Crystal & Space group & Case & Functional & Remark & Substitution energy [eV] \\
\hline
chalcopyrite CGSe & - & Cd substitutional on Ga, 1 in 8 & DFT-PBE & doubtful: it includes the strain energy of another functional's geometry & 0.61 \\
Hf2ZrSe6 & P-3m1 & I substituting for Se (site 1 of 3), 1 in 24 & PBE+D3(BJ) & - & 0.19 \\
Cd₃MgS₄ & R3m, no. 160 & Au substitutional on Mg, 1 in 4 & DFT-PBE & doubtful: it includes the strain energy of another functional's geometry & 4.32 \\
SnSTe & P3m1, no. 156 & N substitutional on S (site 1 of 2), 1 in 8 & PBE+D3(BJ) & - & 2.53 \\
TaHf₂Sr₃O₉ & P4/mmm, no. 123 & Cl substitutional on O (site 2 of 4), 1 in 18 & DFT-PBEsol & - & 4.86 \\
ZnMgO₂ & Cm, no. 8 & Al substitutional on Mg (site 1 of 2), 1 in 9 & DFT-PBEsol & - & -0.14 \\
Al₇Mg & R-3m, no. 166 & Ag substitutional on Mg, 1 in 4 & DFT-PBEsol & - & -0.54 \\
gallium monophosphide (GaP) & P3m1, no. 156 & Si substitutional on Ga, under +0.75% of biaxial strain in the (0001) plane, 1 in 18 & DFT-PBE & doubtful & 1.25 \\
Zn₂MgS₃ & P3m1, no. 156 & Te substitutional on S (site 5 of 6), 1 in 24 & PBE+D3(BJ) & doubtful: it includes the strain energy of another functional's geometry & 2.04 \\
AlBP2 & P3m1 & Ge substituting for B (site 3 of 3), 1 in 9 & PET-OMat-S+D3(BJ) (machine-learned potential) & - & -0.07 \\
WNbNaO₆ & R3, no. 146 & Mo substitutional on W, 1 in 4 & DFT-PBE & doubtful & 0.86 \\
ReMo₃S₈ & Pmm2, no. 25 & Cr substitutional on Mo (site 3 of 3), 1 in 6 & DFT (LDA) & doubtful: it includes the strain energy of another functional's geometry & 0.78 \\